{"compound": "protonolysis reaction Hf(CH3O)3F(g) + CH3OH(g) → Hf(CH3O)4(g) + HF(g)", "method": "PW6B95-D3(BJ)//ωB97X-D3(BJ)", "remark": "the same calculation in ωB97M-V missed its lab check on activation energies; the saddle lies below the separated products", "enthalpy of activation at 298 K (singlet pathway, from separated reactants) [kJ mol⁻¹]": 7.3}
{"compound": "gas-phase protolysis WH2Cp2 + HN(CH3)2 → WH(N(CH3)2)Cp2 + H2", "method": "ωB97M-V//ωB97X-D3(BJ)", "remark": "this method missed its lab check on activation energies", "enthalpy of activation at 298 K (singlet pathway, from separated reactants) [kJ mol⁻¹]": 264.2}
{"compound": "gas-phase protolysis Mo((CH3)3CN)2Cl2 + HCOOH → Mo((CH3)3CN)2(HCOO)Cl + HCl", "method": "PBE0-D3(BJ)//ωB97X-D3(BJ)", "remark": "the same calculation in ωB97M-V missed its lab check on activation energies; the saddle lies below the separated products; a lower saddle may exist", "enthalpy of activation at 298 K (singlet pathway, from separated reactants) [kJ mol⁻¹]": 20.6}
{"compound": "exchange reaction SiBr4(g) + BCl3(g) → SiBr3Cl(g) + BBrCl2(g)", "method": "r2SCAN-D4//ωB97X-D3(BJ)", "remark": "not checked against measurements", "enthalpy of activation at 298 K (singlet pathway, from separated reactants) [kJ mol⁻¹]": 138.1}
{"compound": "the gas-phase protolysis Sn(N(CH3)2)4 + CH3OH → Sn(N(CH3)2)3(CH3O) + HN(CH3)2", "method": "r2SCAN-D4//ωB97X-D3(BJ)", "remark": "the same calculation in ωB97M-V missed its lab check on activation energies", "enthalpy of activation at 298 K (singlet pathway, from separated reactants) [kJ mol⁻¹]": -23.1}
{"compound": "protonolysis reaction MoF6(g) + HBr(g) → MoBrF5(g) + HF(g)", "method": "r2SCAN-D4//ωB97X-D3(BJ)", "remark": "the same calculation in ωB97M-V missed its lab check on activation energies; part of the path wasn't followed, so the barrier may be higher", "enthalpy of activation at 298 K (singlet pathway, from separated reactants) [kJ mol⁻¹]": 76.7}
{"compound": "gas-phase reaction MoCp2 + cyclo[NHSiH2NHSiH2] → MoH(cyclo[NSiH2NHSiH2])Cp2", "system": "second reactant: a molecular model of a silazane ring of two Si; surface modeled: silicon nitride", "method": "PBE0-D3(BJ)//ωB97X-D3(BJ)", "remark": "not checked against measurements; a structure keeps a stray imaginary mode", "enthalpy of activation at 298 K (singlet pathway, from separated reactants) [kJ mol⁻¹]": 27.6}
{"compound": "gas-phase oxidative addition Ru(acac)2(CO) + CH3CH2I → Ru(C2H5)(acac)2I(CO)", "system": "acac: acetylacetonate", "method": "r2SCAN-D4//ωB97X-D3(BJ)", "remark": "the same calculation in ωB97M-V missed its lab check on activation energies; part of the path wasn't followed, so the barrier may be higher; backside and radical paths weren't searched", "enthalpy of activation at 298 K (singlet pathway, from separated reactants) [kJ mol⁻¹]": 59.8}
{"compound": "the gas-phase ligand exchange CuCl + GeH4 → CuH + GeH3Cl", "method": "PW6B95-D3(BJ)//ωB97X-D3(BJ)", "remark": "not checked against measurements; the saddle lies below the separated products", "enthalpy of activation at 298 K (singlet pathway, from separated reactants) [kJ mol⁻¹]": 13.0}